Q: What does r²SCAN+rVV10 give for the neutral v_O defect (site 1 of 5) in LuScHfO₅ (space group Cmc2₁, No. 36) (32-atom supercell, elemental reference states)?
A: The formation enthalpy is 7.0 eV.

Task: estimate the DFT (LDA) result for the neutral Pb_Se defect (site 2 of 3) in Na₂PbGeSe₄ (space group Cm, No. 8) (32-atom supercell, elemental reference states) (remark: doubtful).
Answer: formation enthalpy 2.2 eV

Q: What does r²SCAN+rVV10 give for a neutral Ge vacancy in La3Pt3Ge (space group P-1) (28-atom cell, from the pure elements)?
A: The formation enthalpy is 1.5 eV.

Task: estimate the DFT-PBEsol result for the neutral Bᵢ defect in Ta₂AlC MAX phase (space group P6₃/mmc, No. 194) (32-atom supercell, elemental reference states).
Answer: formation enthalpy 1.9 eV

Task: estimate the DFT-r2SCAN result for the neutral Pb_Po defect in rock-salt lead polonide (32-atom simulation cell, Po-rich chemical potentials) (remark: doubtful).
Answer: formation enthalpy 2.5 eV

Q: What does DFT (LDA) give for a neutral Sc vacancy (16-fold site) in Sc3Ni7P4 (space group C2/m) (28-atom cell, from the pure elements) (remark: doubtful: it includes the strain energy of another functional's geometry)?
A: The formation enthalpy is 4.4 eV.

Q: What does DFT-HSE06 give for the neutral v_Sc defect (15-fold site) in Sc₃Pd₂Zn₇ (space group C2/m, No. 12) (36-atom supercell, elemental reference states) (remark: doubtful: it includes the strain energy of another functional's geometry)?
A: The formation enthalpy is 1.5 eV.

Task: estimate the DFT-PBEsol result for the neutral Oᵢ defect in Ta₃Si₂ (space group P4/mbm, No. 127) (30-atom simulation cell, Si-rich chemical potentials).
Answer: formation enthalpy -1.7 eV

Q: What does rev-vdW-DF2 give for the neutral v_W defect in Nb₂WS₅Se (space group Cm, No. 8) (36-atom supercell, elemental reference states) (remark: doubtful: it includes the strain energy of another functional's geometry)?
A: The formation enthalpy is 5.2 eV.

Q: What does DFT-PBEsol give for a neutral C vacancy (site 1 of 3) in HfTi4C5 (space group R-3m) (40-atom cell, from the pure elements)?
A: The formation enthalpy is 1.1 eV.

Q: What does DFT-PBEsol give for the neutral v_Si defect in Ca₂PtSi (space group R3m, No. 160) (28-atom supercell, elemental reference states)?
A: The formation enthalpy is 2.0 eV.

Q: What does DFT-r2SCAN give for a neutral Ag vacancy in AgCrTiS4 (space group I212121) (28-atom cell, from the pure elements)?
A: The formation enthalpy is 1.0 eV.